{"compound": "Pu2H2TeSe", "space_group": "P-3m1", "method": "DFT-r2SCAN", "nearest-neighbour bond length d(Pu–H) [Å]": 2.31, "nearest-neighbour bond length d(Pu–Se) [Å]": 3.01, "nearest-neighbour bond length d(H–Te) [Å]": 3.15}
{"compound": "monoclinic Ho7Au2Te2", "space_group": "C2/m", "method": "DFT-r2SCAN", "nearest-neighbour bond length d(Ho–Au) [Å]": 2.90, "nearest-neighbour bond length d(Ho–Te) [Å]": 3.07}
{"compound": "monoclinic La2Ag3Sn2", "space_group": "C2/m", "method": "DFT-r2SCAN", "smallest silver–silver separation d_min [Å]": 2.78, "nearest-neighbour bond length d(Ag–Sn) [Å]": 2.87, "nearest-neighbour bond length d(La–Ag) [Å]": 3.20}
{"compound": "tetragonal Sr2Zn4Ge3Bi", "space_group": "P-4m2", "method": "DFT-r2SCAN", "nearest-neighbour bond length d(Zn–Ge) [Å]": 2.44, "nearest-neighbour bond length d(Zn–Bi) [Å]": 2.76, "nearest-neighbour bond length d(Sr–Zn) [Å]": 3.38}